{"formula": "Y₂S₃", "sg": "Fddd", "case": "at the lattice parameters of Sc₂S₃", "xc": "vdW-DF2", "computed energy gap [eV]": 1.15, "experiment": "unstrained Y2S3 (monoclinic, P21/m): band gap 2.58 eV"}
{"formula": "NbVInC", "sg": "P-3m1", "xc": "r²SCAN+D3(BJ)", "mean atomic volume [Å3/atom]": 14.4}
{"formula": "Ca₂Pt₅AuAl₄", "sg": "Cmmm", "case": "uniaxially strained by +1.5% along [001]", "xc": "WC", "uniaxial stress (tension positive) [GPa]": 3.237}
{"formula": "AsSeCl", "sg": "R3m", "xc": "rev-vdW-DF2", "mean atomic volume [Å3/atom]": 24.3}
{"formula": "BeZn₃S₄", "sg": "R3m", "xc": "PBEsol", "computed Eg^dir [eV]": 2.543}
{"formula": "PdCu₄Sb", "sg": "F-43m", "case": "at 4 GPa", "xc": "r²SCAN", "density of states N(E) averaged over approximately EF ± 0.2 eV [states/eV per atom]": 0.376}
{"formula": "rock-salt MgSe", "sg": "Fm-3m", "xc": "HSE06+D3", "mean atomic volume [Å3/atom]": 19.9}
{"formula": "HfVO₄", "sg": "I4₁md", "xc": "SevenNet-0 (machine-learned potential)", "mean atomic volume [Å3/atom]": 11.6}
{"formula": "Ca₂C₄N₄Se₃S", "sg": "P1", "xc": "PBEsol", "enthalpy of formation [eV/atom]": -0.29}
{"formula": "Mg₂HfZr₃In₆", "sg": "I4mm", "case": "at 1.5 GPa", "xc": "r²SCAN", "remark": "without LO-TO splitting", "maximum zone-center phonon frequency (no LO-TO splitting) [1/cm]": 237}
{"formula": "AgSb₃", "sg": "R-3m", "xc": "r²SCAN", "mean atomic volume [Å3/atom]": 26.3}
{"formula": "BePb3S4", "sg": "C2/m", "xc": "r²SCAN", "electron effective mass m* [m_e]": 0.27}
{"formula": "ZrNi₄Cu", "sg": "F-43m", "xc": "PBEsol", "remark": "doubtful", "electron-phonon coupling strength λ": 0.173}
{"formula": "MgCd₃Se₄", "sg": "P-43m", "xc": "r²SCAN", "orientationally averaged electronic relative permittivity εr,∞": 5.764, "direction-averaged n(0)": 2.401, "optical anisotropy Δn (ne − no)": 0.000}
{"formula": "Ga2NP", "sg": "R3m", "case": "+2% uniaxial strain along [1-100]", "xc": "PBEsol", "mean atomic volume [Å3/atom]": 15.7}
{"formula": "Na2Li2CaP2", "sg": "R-3m", "xc": "LDA", "mean atomic volume [Å3/atom]": 18.4}
{"formula": "Ag2Sb", "sg": "Fm-3m", "xc": "LAK", "density of states N(E) averaged over approximately EF ± 0.2 eV [states/eV per atom]": 0.441, "average band velocity magnitude at EF [10⁵ m/s]": 8.071}
{"formula": "Cs2WOCl5", "sg": "I4mm", "xc": "r²SCAN", "softest optical mode frequency at q = 0 (negative if unstable) [1/cm]": 28.86}
{"formula": "Lu₃SeS₂", "sg": "P-3m1", "xc": "PBEsol", "mean atomic volume [Å3/atom]": 19.6}
{"formula": "B₃N₂As", "sg": "P3m1", "xc": "GFN1-xTB (tight binding)", "mean atomic volume [Å3/atom]": 8.4}
{"formula": "CaScLi₂Ga₂", "sg": "P-3m1", "xc": "PBEsol", "enthalpy of formation [eV/atom]": -0.34}
{"formula": "Ba₂SnPbO₆", "sg": "R3", "xc": "r²SCAN", "computed energy gap [eV]": 2.35}
{"formula": "Mo₄GeC₂Sb", "sg": "P-6m2", "xc": "r²SCAN", "mean atomic volume [Å3/atom]": 14.0}
{"formula": "LiCdInSe₃", "sg": "Cm", "case": "-1.2% biaxial strain parallel to (001)", "xc": "PBEsol", "mean atomic volume [Å3/atom]": 26.2}